First-principles data

transition-state theory on optB88-vdW//r²SCAN+rVV10 gives the reaction MeSH → CH3S* + H* (MeSH = methanethiol) on bare Mo(110) (1.12 nm² cell, gas at 10 Pa) (remark: r2SCAN+rVV10 missed its lab check on sticking probabilities; an upper limit; no saddle was found) a lg of the reactive collision probability at the surface at 250 °C of 0.0.
transition-state theory with Eckart tunneling on ωB97M-V//ωB97X-D3(BJ) predicts that the gas-phase reaction HfCpCl3 + Si(OCH3)(OSiH3)3 → Hf(OSi(OSiH3)3)Cl3 + cyclo[CH(CH3)CHCHCHCH] (second reactant: a molecular model of a methoxy group; surface modeled: silica) (remark: not checked against measurements; another of the model's groups binds in the highest saddle, which may lie too low) has a log10 P_rxn (per collision, T = 100 °C, high-pressure limit) of -42.0, a log10 P_rxn (per collision, T = 200 °C, high-pressure limit) of -34.9, a log10 P_rxn (per collision, T = 300 °C, high-pressure limit) of -30.2 and a log10 P_rxn (per collision, T = 400 °C, high-pressure limit) of -26.9.
transition-state theory with Eckart tunneling on ωB97M-V//ωB97X-D3(BJ) predicts that the oxidative addition reaction Co(CO)2(NO) + CH3CH2I → Co(C2H5)I(CO)2(NO) in the gas phase (remark: this method missed its lab check on rates; spin-contaminated; may be far slower at low pressure; backside and radical paths weren't searched) has a log10 P_rxn (per collision, T = 100 °C, high-pressure limit) of -15.9, a log10 P_rxn (per collision, T = 200 °C, high-pressure limit) of -13.8, a log10 P_rxn (per collision, T = 300 °C, high-pressure limit) of -12.4 and a log10 P_rxn (per collision, T = 400 °C, high-pressure limit) of -11.4.
transition-state theory on rev-vdW-DF2//r²SCAN+rVV10 predicts that the reaction Ru(chd)(CO)3 → C9H7O3Ru* + H* (by C-H scission, on the surface's metal atoms; Ru(chd)(CO)3 = tricarbonyl(1,3-cyclohexadiene)ruthenium) at a full inhibitor layer of acetylacetone (enol) (bound by Hacac → C5H7O2* + ½ H2; 3.4 per nm²), less one molecule per cell, on TiN (100), bare (A = 1.78 nm², P = 10 Pa) (remark: not checked against measurements; from a constrained structure, not a true saddle; with estimated vibrations) has a lg of the reactive collision probability at the surface at 250 °C of -23.7.
transition-state theory with Eckart tunneling on ωB97M-V//ωB97X-D3(BJ) gives the gas-phase reaction RuCp2 + Si(NH2)4 → Ru(NHSi(NH2)3)Cp + CpH (second reactant: a molecular model of an amino group; surface modeled: silicon nitride) (remark: not checked against measurements; another of the model's groups binds in the highest saddle, which may lie too low) a log10 P_rxn (per collision, T = 100 °C, high-pressure limit) of -33.0, a log10 P_rxn (per collision, T = 200 °C, high-pressure limit) of -27.2, a log10 P_rxn (per collision, T = 300 °C, high-pressure limit) of -23.3 and a log10 P_rxn (per collision, T = 400 °C, high-pressure limit) of -20.6.
transition-state theory with Eckart tunneling on ωB97M-V//ωB97X-D3(BJ) gives the gas-phase protolysis Ni(CH2CHCH2)2 + CH3OH → Ni(CH2CHCH2)(CH3O) + CH3CHCH2 (remark: this method missed its lab check on rates; part of the path wasn't followed, so the barrier may be higher) a log10 P_rxn (per collision, T = 100 °C, high-pressure limit) of -12.1, a log10 P_rxn (per collision, T = 200 °C, high-pressure limit) of -10.6, a log10 P_rxn (per collision, T = 300 °C, high-pressure limit) of -9.5 and a log10 P_rxn (per collision, T = 400 °C, high-pressure limit) of -8.8.
transition-state theory with Eckart tunneling on ωB97M-V//ωB97X-D3(BJ) gives the gas-phase reaction Si(CH3)3(OCH3) + cyclo[OSiH2OSiH2OSiH2OSiH2] → Si(CH3)3(OSiH2OSiH2OSiH2OSiH2OCH3) (second reactant: a molecular model of a siloxane ring of four Si; surface modeled: silica) (remark: not checked against measurements) a log10 P_rxn (per collision, T = 100 °C, high-pressure limit) of -22.1, a log10 P_rxn (per collision, T = 200 °C, high-pressure limit) of -19.1, a log10 P_rxn (per collision, T = 300 °C, high-pressure limit) of -17.1 and a log10 P_rxn (per collision, T = 400 °C, high-pressure limit) of -15.7.
transition-state theory with Eckart tunneling on ωB97M-V//ωB97X-D3(BJ) predicts that the gas-phase reaction Hf(CH3)2Cp2 + cyclo[NHSiH2NHSiH2] → Hf(cyclo[NSiH2NHSiH2])(CH3)2Cp + CpH (second reactant: a molecular model of a silazane ring of two Si; surface modeled: silicon nitride) (remark: not checked against measurements; a structure keeps a stray imaginary mode) has a log10 P_rxn (per collision, T = 100 °C, high-pressure limit) of -23.1, a log10 P_rxn (per collision, T = 200 °C, high-pressure limit) of -19.6, a log10 P_rxn (per collision, T = 300 °C, high-pressure limit) of -17.2 and a log10 P_rxn (per collision, T = 400 °C, high-pressure limit) of -15.6.
transition-state theory with Eckart tunneling on ωB97M-V//ωB97X-D3(BJ) predicts that the gas-phase reaction WCl5 + C6H5OH → W(OC6H5)Cl4 + HCl (second reactant: a molecular model of a phenolic hydroxyl; surface modeled: an oxidised carbon mask, or a resist) (remark: not checked against measurements; strong spin-orbit coupling is left out) has a log10 P_rxn (per collision, T = 100 °C, high-pressure limit) of -6.4, a log10 P_rxn (per collision, T = 200 °C, high-pressure limit) of -6.4, a log10 P_rxn (per collision, T = 300 °C, high-pressure limit) of -6.3 and a log10 P_rxn (per collision, T = 400 °C, high-pressure limit) of -6.2.
transition-state theory with Eckart tunneling on ωB97M-V//ωB97X-D3(BJ) predicts that the abstraction IrH(CO)4(g) + H(g) → Ir(CO)4(g) + H2(g) (remark: not checked against measurements; strong spin-orbit coupling is left out) has a log10 P_rxn (per collision, T = 100 °C, high-pressure limit) of -2.7, a log10 P_rxn (per collision, T = 200 °C, high-pressure limit) of -2.5, a log10 P_rxn (per collision, T = 300 °C, high-pressure limit) of -2.3 and a log10 P_rxn (per collision, T = 400 °C, high-pressure limit) of -2.2.
transition-state theory with Eckart tunneling on ωB97M-V//ωB97X-D3(BJ) predicts that the gas-phase reaction Si(CH3)3(OCH3) + SiH3NHSiH3 → Si(CH3)3(N(SiH3)2) + CH3OH (second reactant: a molecular model of an imide bridge; surface modeled: silicon nitride) (remark: not checked against measurements) has a log10 P_rxn (per collision, T = 100 °C, high-pressure limit) of -29.3, a log10 P_rxn (per collision, T = 200 °C, high-pressure limit) of -24.6, a log10 P_rxn (per collision, T = 300 °C, high-pressure limit) of -21.5 and a log10 P_rxn (per collision, T = 400 °C, high-pressure limit) of -19.3.
transition-state theory on r²SCAN+rVV10 gives the reaction [C4H9O3P]H* + Ru(EtCp)2 → [C4H9O3P]Ru(EtCp)* + EtCpH (Ru(EtCp)2 = bis(ethylcyclopentadienyl)ruthenium) at a full inhibitor layer of butylphosphonic acid (bound by BuPO3H2 + OH* → PC4H10O3* + H2O; 5.6 per nm²) on Cu2O(100) with 5.6×10¹⁴ cm⁻² bridging OH (copper native oxide model) (A = 1.43 nm², P = 10 Pa) (remark: not checked against measurements; a surface atom is drawn up, over an unknown barrier; from a constrained structure, not a true saddle; with estimated vibrations) a lg of the reactive collision probability at the surface at 250 °C of -80.6.
transition-state theory with Eckart tunneling on ωB97M-V//ωB97X-D3(BJ) predicts that the gas-phase reaction WF6 + cyclo[NHSiH2NHSiH2] → W(NHSiH2NHSiH2F)F5 (second reactant: a molecular model of a silazane ring of two Si; surface modeled: silicon nitride) (remark: not checked against measurements; a structure keeps a stray imaginary mode; overstated, as the saddle lies below the reactants) has a log10 P_rxn (per collision, T = 100 °C, high-pressure limit) of -5.7, a log10 P_rxn (per collision, T = 200 °C, high-pressure limit) of -5.8, a log10 P_rxn (per collision, T = 300 °C, high-pressure limit) of -5.8 and a log10 P_rxn (per collision, T = 400 °C, high-pressure limit) of -5.8.
transition-state theory with Eckart tunneling on ωB97M-V//ωB97X-D3(BJ) predicts that the gas-phase reaction Al(CH3)3 + SiH(OSiH3)3 → AlH(CH3)2 + Si(CH3)(OSiH3)3 (second reactant: a molecular model of a hydride; surface modeled: silica) (remark: not checked against measurements) has a log10 P_rxn (per collision, T = 100 °C, high-pressure limit) of -18.3, a log10 P_rxn (per collision, T = 200 °C, high-pressure limit) of -15.8, a log10 P_rxn (per collision, T = 300 °C, high-pressure limit) of -14.2 and a log10 P_rxn (per collision, T = 400 °C, high-pressure limit) of -13.0.
transition-state theory with Eckart tunneling on ωB97M-V//ωB97X-D3(BJ) gives the gas-phase reaction Si(CH3)3(NHSi(CH3)3) + Si(OH)(OSiH3)3 → Si(CH3)3(OSi(OSiH3)3) + Si(CH3)3(NH2) (second reactant: a molecular model of a lone silanol; surface modeled: silica) (remark: not checked against measurements) a log10 P_rxn (per collision, T = 100 °C, high-pressure limit) of -16.5, a log10 P_rxn (per collision, T = 200 °C, high-pressure limit) of -15.0, a log10 P_rxn (per collision, T = 300 °C, high-pressure limit) of -14.0 and a log10 P_rxn (per collision, T = 400 °C, high-pressure limit) of -13.3.
transition-state theory with Eckart tunneling on ωB97M-V//ωB97X-D3(BJ) predicts that the gas-phase reaction MoOCl4 + HI → MoOCl3I + HCl (remark: this method missed its lab check on rates) has a log10 P_rxn (per collision, T = 100 °C, high-pressure limit) of -11.9, a log10 P_rxn (per collision, T = 200 °C, high-pressure limit) of -10.2, a log10 P_rxn (per collision, T = 300 °C, high-pressure limit) of -9.0 and a log10 P_rxn (per collision, T = 400 °C, high-pressure limit) of -8.2.